1. tetragonal BiCaIO2 (100) surface in I4mm, No. 107, 6.0 Å film: HSE06 VBM depth below vacuum 4.57 eV
2. monoclinic AsIn3P2 (100) surface in C2, No. 5, 12.6 Å film: r2SCAN+D3(BJ) VBM depth below vacuum 5.27 eV
3. tetragonal AsO8VY2 (100) surface in I-4m2, No. 119, 3.5 Å film: rSCAN VBM depth below vacuum 7.49 eV
4. monoclinic Br6Ge2Pb in C2/m, No. 12, freestanding sheet, 1 layer: rVV10 VBM depth below vacuum 6.84 eV
5. monoclinic Br6Ca2Hg in C2/m, No. 12, freestanding sheet, 4 layers: r2SCAN+D3(BJ)-ATM VBM depth below vacuum 7.45 eV
6. rhombohedral AlGaP2 (11-20) surface in R-3m, No. 166, 7.7 Å film: PBEsol VBM depth below vacuum 5.26 eV
7. tetragonal AlIn2N4Sc (100) surface in I-4, No. 82, 12.0 Å film: r2SCAN+D3(BJ) VBM depth below vacuum 5.37 eV
8. tetragonal AlIn2PSb2 (100) surface in I-4m2, No. 119, 8.8 Å film: PBEsol VBM depth below vacuum 4.72 eV
9. orthorhombic F5KZr (001) surface in Immm, No. 71, 9.1 Å film: LDA VBM depth below vacuum 9.39 eV
10. CsBr3 in Pnma, (010) surface, 13.1 Å film: WC VBM depth below vacuum 6.13 eV
11. Ca2AlBiO6 in P21/c, (010) surface, 11.1 Å film: PBEsol VBM depth below vacuum 5.99 eV
12. barium copper sulfur fluoride (BaCuSF), slab cut parallel to the (100) plane, about 8 Å thick, with Br for the outermost F: PBEsol VBM depth below vacuum 4.76 eV
13. monoclinic Ag3KTe2 (110) surface in C2/m, No. 12, 8.6 Å film: r2SCAN VBM depth below vacuum 4.19 eV
14. trigonal Cd3S2Te (11-20) surface in P3m1, No. 156, 10.7 Å film: PBEsol VBM depth below vacuum 5.43 eV
15. orthorhombic AlCsSe2 (110) surface in Ama2, No. 40, 11.0 Å film: r2SCAN+D4 (remark: doubtful: the cells may differ in a second way, such as a distortion that only some of them made, so their differences needn't come from the stated change) VBM depth below vacuum 5.31 eV
16. tetragonal FrLiMgTe2 (100) surface in I-4m2, No. 119, 6.9 Å film: HISS (remark: doubtful: the cells may differ in a second way, such as a distortion that only some of them made, so their differences needn't come from the stated change) VBM depth below vacuum 4.93 eV
17. hexagonal CaGeZn (11-20) surface in P63/mmc, No. 194, 8.5 Å film: PBEsol VBM depth below vacuum 3.56 eV
18. monoclinic Cs2F4O2Os (010) surface in C2/m, No. 12, 9.5 Å film: HSEsol+SOC VBM depth below vacuum 6.28 eV
19. orthorhombic SSeSn2 in Pmc21, No. 26, freestanding sheet, 4 layers: rev-vdW-DF2 (remark: doubtful) VBM depth below vacuum 4.62 eV
20. monoclinic AlBiTe3 (001) surface in P21/m, No. 11, 21.4 Å film: PBEsol VBM depth below vacuum 4.07 eV
21. orthorhombic BiInSe3 (100) surface in Pnma, No. 62, 9.8 Å film: PBEsol VBM depth below vacuum 5.96 eV
22. monoclinic Bi3S2SbTe4 in Pm, No. 6, freestanding sheet, 1 layer: HSE06+D3 (remark: doubtful) VBM depth below vacuum 5.41 eV
23. Cs2BaSn2S4 in C2/m, (010) surface, 4.1 Å film: HSE06 VBM depth below vacuum 4.29 eV
24. rhombohedral HITeZr in R3m, No. 160, freestanding sheet, 2 layers: rVV10 (remark: doubtful) VBM depth below vacuum 3.62 eV